First-principles data

r2SCAN run on Cd2HgSTe2 in Cm, No. 8 finished: mass per unit volume = 6.202 g/cm3, average distance from each atom to its closest neighbor = 2.655 Å, lattice parameter a = 14.87 Å, cell length b = 4.493 Å, unit-cell parameter c = 6.304 Å, conventional-cell β = 115.0 degrees
vdW-DF3-opt1 run on layered hexagonal MoMgN2, +1.5% biaxial strain in the (10-10) plane (remark: without LO-TO splitting) finished: highest-frequency Γ mode without LO–TO splitting = 754 cm-1
r2SCAN run on Ag2CuCoCa4N2 in I4/mmm, No. 139, on the lattice of Sr4CoCuAg2N2 finished: wavenumber of the lowest-lying optical phonon at the Brillouin zone centre (negative if imaginary) = 20.42 cm-1
r2SCAN run on Al3GaBP5 in R3m, No. 160 (remark: doubtful) finished: static dielectric constant = 10.3
PET-OMat-S (machine-learned potential) run on GaBP2 in P-4m2, No. 115 finished: second-order elastic constant C44 = 91.39 GPa, Voigt-Reuss-Hill Poisson ratio ν_VRH = 0.222, Vickers hardness predicted by an empirical model = 11.37 GPa, longitudinal acoustic velocity (polycrystalline average) = 7.527 km s⁻¹, transverse elastic wave velocity in the polycrystal = 4.502 km s⁻¹, elastic Debye temperature θD = 589.6 K
HSE06 run on SnGeSe4 in C2, No. 5, -3% uniaxial strain along [100], other dimensions held finished: calculated energy band gap = 2.42 eV
r2SCAN run on AlAgCo2 in Fmmm, No. 69 (remark: doubtful: two programs disagree under PBEsol) finished: unit-cell parameter c = 7.388 Å
r2SCAN-L run on MgGeTe2 in R-3m, No. 166 finished: calculated Eg (direct) = 1.456 eV